crystal  case  theory  remark  result
Cr at the coincidence interface of Cu(111) with Ta-terminated WC-type TaN(0001)  one solute atom per 0.66 nm², matched at 4:3 surface cells, rotated by 30°, TaN strained by -0.6% and -0.6%  DFT-r2SCAN  not checked against measurements; an idealized interface, with no sites tried inside the TaN; the host has moments that may be an artifact; the conductor would break within itself first  free-surface segregation energy of a substitutional solute in copper, segregated to the Cu fracture surface (negative if bound) -0.10 eV
Y segregated at the Σ3 (111)[11̄0] symmetric tilt grain boundary in fcc Cu  one impurity atom per 0.66 nm²  DFT-r2SCAN  not checked against measurements  free-surface segregation energy, ΔE_seg^FS, relative to substitutional solute in bulk Cu, for the lowest-energy site on either fracture surface (negative = segregation favored) -1.74 eV
Co at the coincidence interface of Cu(111) with Mo(110)  one solute atom per 1.11 nm², matched at 10:8 surface cells, rotated by 5.3°, Mo strained by 0.3% and -1.7%  DFT-r2SCAN  not checked against measurements; an idealized interface, with no sites tried inside the Mo; the conductor would break within itself first  E(solute on Mo fracture surface) − E(substitutional solute in bulk Cu) 0.16 eV
V at the coincidence interface of Cu(111) with Si-terminated 3C-SiC(111)  one solute atom per 0.72 nm², matched at 13:9 surface cells, rotated by 13.9°, SiC strained by -1.4% and -1.4%  DFT-r2SCAN  not checked against measurements; an idealized interface, with no sites tried inside the SiC; the conductor would break within itself first; includes a transfer of charge that parted faces wouldn't have  free-surface segregation energy, solute on the SiC fracture surface, referenced to a substitutional site in bulk copper (negative if bound) -0.70 eV